Computed values

- SiO2-covered Si(110) capped with HfO2, Si dangling bond (backed by three Si, a centre of the Pb family) near the interface, 0.6 Å into the Si from interface 4, the lower (110) face of Si against SiO2, total charge 0, reaction: Si• + H2 → Si-H + H: DFT (r2SCAN) (remark: one path at one site in one model; the released atom ends up bonded, not free; the same calculation in HSE06 missed its lab check) initial-state energy relative to the isolated neutral dangling bond and gas-phase H2 0.02 eV, ΔE_TS vs. DB⁰ + H2(g) 0.90 eV, relative energy of the final state (zero: separated neutral dangling bond and H2 gas molecule) 0.07 eV
- reaction Ni(iPr-dad)2(g) + 1/3 Si3H8(g) → NiSi(s) + 2 iPr-dad(g) + 4/3 H2(g), iPr-dad: 1,4-diisopropyl-1,4-diazabutadiene: rev-vdW-DF2 (remark: this method missed its lab check, putting depositions too far uphill) ΔE_rxn (electronic) -0.43 eV, ΔG at 200 °C with each gas at 1 bar -2.06 eV, ΔG at 300 °C with each gas at 1 bar -2.37 eV, ΔG at 400 °C with each gas at 1 bar -2.68 eV
- a-HfO2 with OH coverage of 6.7 nm⁻², surface Hf atom (bonded to 6 O, and to Cl of the adsorbate; 1.3 Å below the adsorbate-free surface's top heavy atom) beside reacted SiMe2Cl2 (split into C2H6ClSi (on O) and Cl (on Hf)), adsorbed at an areal density of 0.84/nm²: HSE06 ΔSCF on r²SCAN+rVV10 geometries (remark: its lab check passed, but had no case like this; one small patch, and a learned potential made the glass; other products may be lower; less sure for a transition metal in a compound) Hf 4f7/2 CLS relative to the substrate component 0.95 eV
- amorphous 4:1:1 indium-gallium-zinc oxide, In atom (bonded to 6 O; 3.87 Å from the defect) at interstitial H (charge -1; as H on metal; nearest metals In at 1.9 Å, In at 2.0 Å, In at 2.7 Å, In at 2.9 Å and In at 3.5 Å): HSE06 on r²SCAN geometries (remark: such values missed their lab check, which had only other elements; a learned potential made the glass; usually not the lowest form at this charge) ¹¹⁵In NMR quadrupolar coupling parameter C_Q -223 MHz
- Si, Zn_Si–Co_i center, total magnetic moment 1 μB for q = 0 and 2 μB for q = -1: DFT (r2SCAN) (remark: the spin is unsure; other motions may carry the capture; such barriers missed their lab check, and real ones can be far lower) Marcus activation energy for hole capture by the defect in charge state -1 0.17 eV
- SiHCl2 adsorbed on Co/Si-terminated CoSi(100) precovered with 0.6 iPr-dad per nm², 1.56 nm² cell, iPr-dad: 1,4-diisopropyl-1,4-diazabutadiene: rev-vdW-DF2 net atoms-in-molecules (AIM) charge of the adsorbate -0.19 e, change in surface work function after adsorption 0.16 eV, highest unscaled harmonic adsorbate frequency ω_max 1687 cm-1
- MgZnSe2 (space group P-4m2), point defect Mo_Zn, alloy with an ordered atomic arrangement: DD-RSH-CAM shortest Mo–Se bond length, q = +2 2.43 Å, Mo dopant offset from the lattice site at q = +2 0.01 Å, shortest Mo–Se bond length, q = +1 2.50 Å, Mo dopant offset from the lattice site at q = +1 0.17 Å, shortest Mo–Se bond length, q = 0 2.59 Å, Mo dopant offset from the lattice site at q = 0 0.04 Å
- AlCl3 adsorbed on the (110) face of CoAl terminated by both aluminum and cobalt and already bearing 17.6 cobalt adatoms per square nanometer, 0.91 nm² cell: RPBE//rev-vdW-DF2 (remark: the same calculation in rev-vdW-DF2 missed its lab check on clean surfaces; may include the slab's own magnetism; an adsorbed state may be short-lived; it may split as it lands) surface binding energy of the adsorbate, E_b (negative if bound) -0.94 eV
- an adatom of Ga on free-standing monolayer 2H-WS2: hybrid DFT (HSE06) (remark: such sites, shapes and spins missed their lab check) total magnetic moment (spin only) in charge state +1 0.0 μ_B, nearest-neighbor Ga–S distance in charge state +1 2.77 Å, height of gallium above the surface atomic plane of the 2D layer (charge state +1) 2.06 Å, Bader net charge on gallium in charge state +1 0.75 e, total magnetic moment (spin only) in charge state -1 0.0 μ_B, nearest-neighbor Ga–S distance in charge state -1 2.60 Å
- the aqueous cleavage of the Si-C bond of SiF3-CH2SiH3 (a cluster model of SiC or SiCO) by water (helped by ethylenediamine), 3 further explicit waters, etchant at 1 mol/L, an alternative to the lowest path found, associative path: r²SCAN-D4/SMD//B3LYP-D4 (remark: this method missed its lab check) maximum Gibbs energy rise from the reactants or any minimum to a later transition state at 25 °C 124.0 kJ mol⁻¹
- argutite (GeO2), N_O–N_O center, charge +1, spin 1/2, about C1 symmetry, nucleus: Ge with 5 O at 1.87 to 1.89 Å and 1 N at 2.08 Å, 3.11 Å from the atom with the most spin: r²SCAN on HSE06 geometries (remark: this charge is never the stable one; the sign means little, as η is near 1) ⁷³Ge quadrupolar coupling constant 18.0 MHz
- RuH(PF3)4* → Ru(PF3)4* + H* on Al/Ru-terminated RuAl(110): rev-vdW-DF2 (remark: this method missed its lab check; the barrier may be too low, as DFT didn't follow the whole path) intrinsic activation energy of the surface step, from the adsorbed reactant 0.23 eV
- acid hydrolysis of the Zr–O bond in the ZrO2 cluster model Zr(OH)3-OZr(OH)3 by aqueous H3O⁺, etchant 1 mol dm⁻³, 1 additional explicit solvent water, hydrolytic cleavage: ωB97M-V/SMD//B3LYP-D4 (remark: this method missed its lab check; includes the metal's uptake of water; the metal may hold too few waters; with so few waters the separated reactants lie too high, so the etchant seems too reactive; forms with a further bridge, which can be much lower, were left out) relative electronic energy of the Zr–O cleavage transition state (separated reactants as zero) -89.3 kJ mol⁻¹, electronic energy ΔE of the product complex referenced to the free reactants -90.2 kJ mol⁻¹
- amorphous SiO2 with a surface OH concentration of 4.1 × 10¹⁴ cm⁻², etch step (*O)3SiF + PF5(g) → (*O)2SiF2 + *OPF4 (PF5 breaking the Si-O back bond), 1.45 nm² slab cell, reaction at the Si with starting bonds of 1.58 Å to F and 1.60, 1.61 and 1.63 Å to O, of which the 1.60 Å one is cleaved: r²SCAN+rVV10 (remark: one patch of a glass that a learned potential made; one site of one small amorphous model; the reference surface relaxed to a lower form; the surface is metastable, as it has a lower form) ZPE correction to the activation energy from the adsorbed state 0.01 eV, ΔE_ZPE of the transition state vs. separated reactants 0.03 eV, ZPE correction to the reactant adsorption energy 0.02 eV, change in zero-point energy from the separated reactants to the product 0.02 eV
- pristine Pt(111), ordered monolayer of the amine C6H7N (R-NH2 → RNH2*, R = phenyl), molecular coverage 3.75 nm⁻², 1 per periodic cell: rev-vdW-DF2 (remark: this kind of calculation missed its lab check) monolayer height, measured from the uncoated surface's highest atom to the molecules' highest atom with H omitted 5.1 Å
- C-type Dy2O3, point defect Cr_i: DD-RSH-CAM (remark: a lower state may be missing; this method missed its lab check on levels) zero-phonon line for hole capture in charge state +2 3.66 eV, E_rel (h⁺ capture at q = +2) 1.87 eV, mean phonon energy of the q → q + 1 hole-capture transition with q = +2 52 meV, lower limit on the Huang–Rhys factor for hole capture by a center of charge +2 35.7, classical activation energy for non-radiative capture of a hole by the defect with charge +2 0.42 eV, vertical emission energy for radiative hole capture by the +2 state 1.78 eV
- HfZrO4 (space group Pc), Ta_Hf–v_Zr center, atomically ordered alloy, global-minimum geometry for each charge state q: DD-r²SCAN (remark: not checked against measurements) lowest eigenvalue of the elastic dipole tensor in charge state -3, with the Fermi level at the VBM (positive for lattice expansion) 0.5 eV, middle eigenvalue of the elastic dipole tensor, charge state -3, E_F at the valence band maximum (positive for lattice expansion) 12.2 eV, highest principal component of the elastic dipole tensor, P_max (charge state -3, Fermi level at the valence band maximum, positive for expansion of the host) 13.8 eV
- solid In2(C2H6NO)2(Et)4 (C2H6NO has SMILES NCC[O-]), molecular crystal, space group P21/c, 2 formula units per primitive cell, hypothetical packing copied from the Al analogue: rev-vdW-DF2 (remark: this method missed its lab check on differences between like compounds; melting and decomposition are ignored; this method overstates metal-organics' vapor pressures, on average over tenfold; this functional's sublimation energies depend on the pseudopotentials) log₁₀(P_sat/Pa) at 25 °C -3.6, log₁₀(P_sat/Pa) at 75 °C -0.6, log₁₀(P_sat/Pa) at 125 °C 1.7, log₁₀(P_sat/Pa) at 175 °C 3.5, temperature at which the vapour pressure of the solid reaches 1 Torr 408 K
- gaseous Ni(OH)(iPr-amd), name: (N,N'-diisopropylacetamidinato)(hydroxo)nickel: G0W0@ωB97X-D3(BJ)//ωB97X-D3(BJ) (remark: not checked against measurements) IE of occupied level 19, numbered from the top with degenerate levels merged 12.4 eV, IE of occupied level 20, numbered from the top with degenerate levels merged 12.4 eV, IE of occupied level 21, numbered from the top with degenerate levels merged 12.5 eV, IE of occupied level 22, numbered from the top with degenerate levels merged 12.6 eV, IE of occupied level 23, numbered from the top with degenerate levels merged 12.7 eV, IE of occupied level 24, numbered from the top with degenerate levels merged 12.9 eV
- otherwise H-terminated diamond(110), reaction SiH3* → SiH2* + H* (decomposition of an adsorbed fragment; the group's H moves to a surface C atom that is bonded to its site) at two bonded surface atoms (C-SiH3 and bare C), 1.07 nm² surface cell: HSE06-D3(BJ)//r²SCAN+rVV10 with a ωB97M-V cluster correction (remark: not checked against measurements; the reference surface relaxed to a lower form) ΔE_rxn -0.16 eV
- m-ZrO2, Mg_Zr–Nb_Zr center, charge -1, atom: O with 1 Nb at 1.85 Å, 1 Mg at 2.11 Å and 1 Zr at 2.22 Å, 1.9 Å from the defect: PBEsol ΔSCF on r²SCAN geometries (remark: such values missed their lab check) O 1s BE shift referenced to the same crystallographic site in the pristine host 0.15 eV, O 1s core-level binding energy shift relative to the average over O sites in the perfect crystal -0.08 eV
- interstitial W in amorphous Ta3N5, charge state +3, E_F at midgap, averaged over the lowest-energy site of each cell: DFT (r2SCAN) (remark: not checked against measurements; a learned potential made the glass; charge or spin leaves the guest in some cells; the glass settled further in some cells; an electronic state is unsure) incorporation energy with respect to bulk W -2.99 eV, solution energy referenced to the isolated W atom -10.91 eV
- Al(N(CH3)2)2 adsorbed on Al/Rh-terminated RhAl(110) precovered with 11.9 Al per nm², 1.01 nm² surface supercell: rev-vdW-DF2 minimum Al(ads)-Al(surf) bond distance 2.58 Å, minimum adsorbate–surface N–Al distance 2.08 Å, r(Al–N) within the adsorbate 1.92 Å, r(C–N) within the adsorbate 1.48 Å
- gaseous InCl2(NSi2H6), name: dichloro(disilylamido)indium: binary-encounter-Bethe (BEB) theory on G0W0 levels//ωB97X-D3(BJ) (remark: not checked against measurements) k_iz (Maxwellian, T_e = 2 eV) 4e-16 m³/s, k_iz (Maxwellian, T_e = 3 eV) 3.9e-15 m³/s, k_iz (Maxwellian, T_e = 5 eV) 2.8e-14 m³/s, k_iz (Maxwellian, T_e = 10 eV) 1.5e-13 m³/s
- reaction Ni(CH2CHCH2)2(g) + 4 SiH3N(CH3)2(g) → NiSi2(s) + 2 SiH3CH2CHCH2(g) + 4 HN(CH3)2(g) + H2(g): optB88-vdW//rev-vdW-DF2 (remark: this method missed its lab check, putting depositions too far uphill) ΔE_rxn (electronic) -1.17 eV, ΔG at 200 °C with each gas at 1 bar -2.16 eV, ΔG at 300 °C with each gas at 1 bar -2.42 eV, ΔG at 400 °C with each gas at 1 bar -2.68 eV
- Al-N bond breaking by HCl(aq) in AlN modeled as an Al(OH)F(H2O)-NHAl(OH)2(H2O) cluster, 1 M pre-complexed etchant, +3 explicit H2O, new metal-ligand bond forms first: LC-ωPBE-D3(BJ)/SMD//B3LYP-D4 (remark: this method missed its lab check; the change with temperature is unreliable; the metal has fewer neighbors than in many solids, so may react far more easily than its film; the metal may hold too few waters; ωB97M-V's barriers on metals are below measured ones; forms with a further bridge, which can be much lower, were left out) log10 of the pseudo-first-order Eyring rate constant per bond in s⁻¹ at 80 °C and 1 mol/L preassociated etchant -0.1
- amorphous 3:1:1 indium-gallium-zinc oxide, In atom (bonded to 6 O; 3.92 Å from the defect) at interstitial H (charge +1; as a hydroxyl; nearest metals Zn at 2.3 Å, In at 2.6 Å, In at 2.6 Å, In at 2.6 Å and In at 3.0 Å): LAK on r²SCAN geometries (remark: such values missed their lab check, which had only other elements; a learned potential made the glass; the structure isn't a minimum in HSE06; includes a lasting rearrangement of the glass) ¹¹⁵In NMR quadrupolar coupling parameter C_Q -310 MHz
- reaction Ni(iPr-amd)2* → Ni(iPr-amd)* + iPr-amd* on Al/Ni-terminated NiAl(110) precovered with 12.2 Al per nm², 1.64 nm² cell, iPr-amd: N,N'-diisopropylacetamidinate: rev-vdW-DF2 (remark: this method missed its lab check on clean surfaces' barriers; the saddle has no imaginary mode on a rigid slab; the surface itself rearranges) TS energy vs. gas-phase reactant -3.25 eV
- reaction (EtCp)* → cyclo[C(CHCH3)CHCHCHCH]* + H* on Al-terminated Ni2Al3(10-11): optB88-vdW//rev-vdW-DF2 (remark: the same calculation in rev-vdW-DF2 missed its lab check) intrinsic activation energy of the surface step, from the adsorbed reactant 1.03 eV
- ferroelectric Pca2_1 Hf0.5Zr0.5O2(001) film sandwiched between Ti-terminated TiN(111) electrodes under short-circuit conditions, 8 cation planes thick, ordered alloy, rock-salt TiN strained to fit the film, abrupt single-domain model, polarization counted from cubic fluorite, with Nb in place of the metal of the electrode's first plane at its top interface, at the top electrode: RPBE on r²SCAN+rVV10 geometries (remark: the same calculation in r2SCAN+rVV10 missed its lab check; includes any change in the interface's bonding) change in electron barrier height on polarisation reversal (pointing away from the electrode minus towards it) -0.79 eV
- sapphire (Al2O3), Zr_Al–H_i center, charge +1, spin 1/2, about C1 symmetry, nucleus: Al with 6 O at 1.83 to 2.04 Å, 3.36 Å from the atom with the most spin: hybrid DFT (HSE06) (remark: this charge is never the stable one; the isotropic part lacks core polarization) smallest-magnitude principal component of A(²⁷Al) 6.90 MHz, ²⁷Al principal hyperfine constant A_ii (middle in magnitude) 7.06 MHz, aluminum-27 A-tensor principal value with the largest magnitude 11.3 MHz
- GeTe (space group R3m), polar rhombohedral structure, in compression along [10-10], other stresses relaxed: DFT (r2SCAN) (V − V_0)/V_0 at 0.8% strain in compression -0.4 %, (V − V_0)/V_0 at 2% strain in compression -0.7 %, (V − V_0)/V_0 at 4% strain in compression -0.9 %, (V − V_0)/V_0 at 6% strain in compression -0.8 %, (V − V_0)/V_0 at 8% strain in compression 0.0 %